Within G0W0 from r²SCAN + r²SCAN relaxation energies, the Ag_Si defect in alpha-silicon nitride (Wyckoff 6c, CN = 4 (N), d_avg = 1.74 Å) (remark: less sure for a partly filled d or f shell; the host's gap may be too narrow; not converged with the cell's size; not checked against measurements) is found to have a transition level above valence band (0/-1) of 1.84 eV and a transition level above valence band (-1/-2) of 2.52 eV.
one Hf atom filling a monovacancy 2.2 Å beneath the Ti(0001) surface was studied in r²SCAN+rVV10 on rescaled rev-vdW-DF2 geometries (remark: the same calculation in rev-vdW-DF2 missed its lab check on pure metals; magnetic, but relaxed without spin; reference state: magnetic, but relaxed without spin), where its segregation energy (from the like site 4.5 Å deep, negative if this site is favored) equals 0.05 eV.
Ru(chd)(CO)3 adsorbed on Al-terminated RuAl(100) precovered with 14.9 Al per nm² (1.61 nm² cell, chd: 1,3-cyclohexadiene) was studied in r²SCAN+rVV10//rev-vdW-DF2 (remark: the same calculation in rev-vdW-DF2 missed its lab check on clean surfaces; the surface itself rearranges; the layer is metastable; it binds differently on the clean surface), where its change in adsorption energy from the clean surface (positive if weaker) equals -0.11 eV.
the precursor complex in the gas-phase ligand metathesis of ScCl3 with Al(CH3)3 giving Sc(CH3)Cl2 and Al(CH3)2Cl (2S+1 = 1) was studied in ωB97X-D3(BJ), where its entropy at 298 K and 1 bar relative to the separated reactants equals -140.9 J/(mol K) and its total Hirshfeld charge on the first reactant's atoms equals -0.31 e.
Within r²SCAN+rVV10, the clean α-MoO3(010) surface with an adsorbed Rh_6 cluster (most stable horizontal arrangement) is found to have a shortest Rh-Rh distance within the cluster of 2.43 Å, a shortest distance to a surface O atom of 1.98 Å, a net Bader charge on the cluster of 2.10 e, a net Hirshfeld spin moment on the cluster of 0.0 μB and an adhesion energy against the free cluster frozen in this shape (positive if bound) of 9.30 eV.
Within ωB97X-D3(BJ), gaseous 2-C4F6 (name: hexafluoro-2-butyne) is found to have a C-F bond length of 1.337 Å, a shortest C-C bond length of 1.192 Å and a longest C-C bond length of 1.476 Å.
Within vdW-DF2, Mo(C6H6)2 adsorbed on Co(0001), with a full layer of H in fcc hollows (coverage 1.19 per nm², intact) (remark: not checked against measurements) is found to have an adsorption energy (negative if bound) of -0.92 eV.
The Al_Zr defect in ZrAl (Cmcm) was studied in r²SCAN + dilute-defect thermodynamics (remark: not checked against measurements; uses lower magnetic states in which it wasn't relaxed), where its effective (Arrhenius) formation energy at 300 °C (stoichiometric crystal) equals 1.37 eV, its effective (Arrhenius) formation energy at 300 °C (0.2 at.% excess Al) equals 0.00 eV and its effective (Arrhenius) formation energy at 300 °C (0.2 at.% excess Zr) equals 2.74 eV.
Within rev-vdW-DF2, the band of the Si-O stretch of OH bonded to Si (mixed with the motion of the slab's own bonds; the higher in wavenumber of 2 such; one mode per cell) at the reacting site after the step O-H* + MoOCl4 → O-MoOCl3* + HCl on low-cristobalite SiO2(101) (single-silanol coverage: 4.9 nm⁻²) (1.6 nm² supercell) (remark: such values missed their lab check in r2SCAN+rVV10; the product may have lower forms) is found to have a harmonic wavenumber of 948 cm-1.
Within optB88-vdW on rev-vdW-DF2 geometries, an ordered monolayer of the thiol C10H5F17S (R-SH → RS* + ½ H2, R = 1H,1H,2H,2H-perfluorodecyl) on pristine (0001) facet of Ru (3.17 × 10¹⁴ molecules/cm², 2 per cell) (remark: not checked against measurements) is found to have a reaction energy per molecule (from the uncoated surface and the gas, negative if favourable) of -3.17 eV.
Within BEEF-vdW on rev-vdW-DF2 geometries, an ordered monolayer of the thiol C12H26S (R-SH → RS* + H*, R = dodecyl, H* on a surface anion) on bare wurtzite ZnO(10-10) (4.47 × 10¹⁴ molecules/cm², 3 per cell) (remark: this kind of calculation missed its lab check; such changes were mostly too negative) is found to have a change in work function on coating (the step in the vacuum level, with no band bending) of -0.76 eV.
gaseous GeCl3(OH)⁺ (doublet, cation of: trichloro(hydroxy)germane) was studied in ωB97X-D3(BJ), where its highest Hirshfeld spin population on one Cl atom equals 0.50 and its Hirshfeld spin population on the hydroxo ligand equals 0.00.
an isolated slab with 6 metal-atom layers built from bulk ferroelectric Pca21 Hf0.5Zr0.5O2 in the (001) orientation (polar axis: c, cation order: alternating Hf/Zr planes, H2O uptake per face: 4 per 26 Å² cell, face labels: by as-cut polarization) was studied in one-shot HSE06 on r²SCAN+rVV10 orbitals and geometries (remark: the same calculation in r2SCAN+rVV10 missed its lab check; the film left that phase as it relaxed, and what it became depends on the search; rough, as the bare film leaves this phase), where its energy change from the bare film (per H2O taken up, negative if favorable) equals -0.915 eV.
Within r²SCAN, an In atom (with a share of the trapped electrons; neighbours O at 2.11, 2.13 and 2.41 Å; nearest metal Zn at 2.61 Å; 4.38 Å from the defect) at interstitial H (charge -1; as a hydroxyl; nearest metals Zn at 2.5 Å, Zn at 2.5 Å, Zn at 2.7 Å, Zn at 3.2 Å and Zn at 3.6 Å) in amorphous InGaZnO4 of low density (5.53 g/cm³) (remark: such values missed their lab check, which had only other elements; a learned potential made the glass; it may ionize in a larger cell; metals trap two of the electrons, and in HSE06 such forms are almost never as stable as charge +1; includes a lasting rearrangement of the glass; the sign means little, as η is near 1) is found to have a quadrupole coupling C_Q of ¹¹⁵In of 409 MHz and a field-gradient asymmetry η of 0.97.
Within binary-encounter-Bethe (BEB) theory on Hartree-Fock orbitals with an ωB97M-V threshold, gaseous VO(OMe)2 (name: dimethoxooxovanadium) (remark: not checked against measurements; its ionization threshold is unsure; Hartree-Fock's electronic state may differ from DFT's) is found to have an electron-impact ionization rate coefficient (Maxwellian electrons, kT = 2 eV) of 2.7e-16 m³/s, an electron-impact ionization rate coefficient (Maxwellian electrons, kT = 3 eV) of 2e-15 m³/s, an electron-impact ionization rate coefficient (Maxwellian electrons, kT = 5 eV) of 1.4e-14 m³/s and an electron-impact ionization rate coefficient (Maxwellian electrons, kT = 10 eV) of 7.7e-14 m³/s.
Si-O bond breaking by liquid water in a cluster model of HSQ (SiH(OH)2-OSiH3) (3 additional explicit water molecules, pure water, associative mechanism) was studied in ωB97M-V/C-PCM//B3LYP-D4 (remark: this method missed its lab check), where its Gibbs energy barrier at 25 °C (largest rise from the reactants or any minimum reached first) equals 89.7 kJ/mol and its log10 of the Eyring rate per bond in s⁻¹ (25 °C, in pure water) equals -2.9.
the gas-phase dissociative electron attachment e⁻ + NiFCl → NiF⁻ + Cl was studied in CCSD(T)//ωB97X-D3(BJ) (remark: not checked against measurements; a ground state's spin is unsure; an electronic state is unsure), where its thermochemical threshold energy at 0 K equals 2.79 eV.
Within GGA-PBEsol, the tetragonal (P42/nmc) phase of Hf0.5Zr0.5O2 doped with Sr on 3.12% of cation sites, with 1.56% of the O sites vacant for charge compensation (-2% biaxial strain relative to the polar phase's (001) plane, lowest-energy orientation for this phase, one Zr16Hf15SrO63 SQS cell) (remark: not checked against measurements) is found to have a shortest edge of the pseudocubic cell of 4.939 Å, a middle edge of the pseudocubic cell of 5.148 Å and a longest edge of the pseudocubic cell of 5.199 Å.
the B–Zn pair (neutral atoms, isolated) (spin treatment: unrestricted, state: lowest found) was studied in scalar-relativistic CCSD(T) (remark: unlike r2SCAN's), where its net number of unpaired spins (1.6 Å apart) equals 1.
Within r²SCAN, an In atom (bonded to 4 O; 3.72 Å from the defect) at interstitial H (charge -1; as H on metal; nearest metals In at 1.9 Å, In at 2.0 Å, In at 3.2 Å, In at 3.4 Å and In at 3.5 Å) in amorphous In-Ga oxide (In:Ga = 3:1) (remark: not checked against measurements; a learned potential made the glass; usually not the lowest form at this charge; without the cell's charged background, about 0.2 eV higher per unit of positive charge; with the core hole its sign may differ) is found to have an initial-state In 1s binding-energy shift (relative to its element's mean in the defect-free film) of 0.05 eV and an initial-state In 1s binding-energy shift (relative to the same atom without the defect) of -0.02 eV.
an O vacancy with added F near the interface of amorphous HfO2 on amorphous InGa3Zn2O8 (0.2 Å into the amorphous HfO2 from interface 1) was studied in r²SCAN (remark: one site in one model; includes a wider rearrangement of the stack; a lower structure may be missing; not checked against measurements), where its passivation reaction energy (negative if exothermic) exchanging atoms with F2 molecules (Fermi level at mid-gap of amorphous InGa3Zn2O8) equals -2.77 eV and its passivation reaction energy (negative if exothermic) from HF, releasing 1/2 H2 (Fermi level at mid-gap of amorphous InGa3Zn2O8) equals 0.05 eV.
An In atom (neighbours O at 2.07, 2.07, 2.16, 2.19 and 2.26 Å; nearest metal Ga at 3.02 Å; 2.3 Å from the defect) at an O vacancy (charge +1; the missing O was bonded to 1 In and 2 Ga; nearest metals Ga at 1.8 Å, In at 2.3 Å, Ga at 2.6 Å, Ga at 3.4 Å and Ga at 3.8 Å) in amorphous In-Ga-Zn oxide (In:Ga:Zn = 2:3:1) was studied in HSE06 on r²SCAN geometries (remark: a learned potential made the glass; this form is never the stable one in HSE06), where its net s spin on the atom (in its PAW sphere) equals 0.014 electrons, its net p spin on the atom (in its PAW sphere) equals 0.009 electrons and its net d spin on the atom (in its PAW sphere) equals 0.003 electrons.
Within optB88-vdW//rev-vdW-DF2, the reaction SiH4* → SiH3* + H* on Si-terminated C54-TiSi2(111) precovered with 3.7 N(CH3)2 per nm² (1.36 nm² cell) (remark: the same calculation in rev-vdW-DF2 missed its lab check on clean surfaces' barriers; an adsorbed state may be short-lived; it may split as it lands; the barrier may be far too high, as the top wasn't joined to the reactant; no saddle, as the path falls straight to the products) is found to have an energy of the proposed path's top above the adsorbed reactant of 0.62 eV.
gaseous PtOCl2 (name: dichlorooxoplatinum) was studied in ωB97X-D3(BJ) (remark: a ground state's spin is unsure), where its harmonic wavenumber (mode 1 of 6 in ascending order) equals 78 cm-1, its harmonic wavenumber (mode 2 of 6 in ascending order) equals 106 cm-1, its harmonic wavenumber (mode 3 of 6 in ascending order) equals 130 cm-1, its harmonic wavenumber (mode 4 of 6 in ascending order) equals 388 cm-1, its harmonic wavenumber (mode 5 of 6 in ascending order) equals 401 cm-1 and its harmonic wavenumber (mode 6 of 6 in ascending order) equals 922 cm-1.